Calculated properties

Task: estimate the HSE result for C on Al's site next to N on O's site in α-Al2O3 [R-3c] (charge -1, spin 1/2, about C1 symmetry, nucleus: Al with 6 O at 1.75 to 2.12 Å, 3.15 Å from the atom with the most spin) (remark: this charge is never the stable one).
Answer: ²⁷Al CQ -8.20 MHz, η 0.86, local spin population from Voronoi analysis 0.007 electrons, net s-electron spin within the atom's projector augmented-wave sphere 0.002 electrons, p contribution to the site's PAW-sphere spin magnetisation 0.002 electrons and d contribution to the site's PAW-sphere spin magnetisation 0.001 electrons

Q: What does r²SCAN on HSE06 geometries give for the V_N defect in AlN (charge -2, spin 1/2, about Cs symmetry, nucleus: Al with 4 N at 1.86 to 1.90 Å, 5.24 Å from the atom with the most spin, mean of 2 alike)?
A: The ²⁷Al CQ is -3.11 MHz and the local spin population from Voronoi analysis is 0.011 electrons.

Task: estimate the r²SCAN on HSE06 geometries result for the V_N-Al_Si complex in Si₂N₂O [Cmc2₁] (charge +1, spin 1/2, about C1 symmetry, nucleus: Al with 1 O at 1.67 Å and 2 N at 1.78 Å, part of the defect, 3.67 Å from the atom with the most spin) (remark: this charge is never the stable one; not fully relaxed).
Answer: ²⁷Al CQ 29.3 MHz and local spin population from Voronoi analysis 0.014 electrons

Q: What does PBEsol on HSE06 geometries give for Al on Si's site next to B on Si's site in alpha-quartz SiO2 [P3221] (charge -1, spin 1/2, about C1 symmetry, nucleus: Al with 4 O at 1.70 to 1.84 Å, part of the defect, 1.84 Å from the atom with the most spin) (remark: HSE06, which gave the structure, may spread the hole too far)?
A: The ²⁷Al CQ is 7.98 MHz and the local spin population from Voronoi analysis is -0.003 electrons.